Computed values

Formula, Method, Shortest C–Rh bond length between adsorbate and surface [Å], Shortest O–Rh bond length between adsorbate and surface [Å], max. C-C bond length (adsorbate) [Å], Intramolecular C–O bond length of the adsorbed species [Å]
Rh(100) with adsorbed CHCCH(O)CHCCH, rev-vdW-DF2, 2.01, 2.09, 1.53, 1.47